Simulation summary

Sc2Ge2S5 in P-3m1, sheet, 2 layers | HSE03 | calculated smallest direct gap 1.286 eV
hexagonal BAs (boron arsenide) in #187, 2D sheet, 2-layer stack | HSE06@PBE (remark: doubtful: the k-mesh, or the interpolation on it, may be too coarse) | calculated smallest direct gap 0.961 eV [expt.: bulk BAs (F-43m): smallest direct gap 4.12 eV (298 K, ellipsometry)]
orthorhombic ordered Si₀.₂₅Ge₀.₇₅ in #44 | optB86b-vdW (remark: doubtful: the gap is so narrow that the bands may be crossed or inverted) | calculated smallest direct gap 0.049 eV
orthorhombic calcium chloride in #58, (001) slab, film thickness 6.2 Å | r2SCAN meta-GGA | calculated smallest direct gap 5.535 eV [expt.: bulk CaCl2 (Pnnm): band gap 10.5 eV (single crystal, XPS and quantum yield)]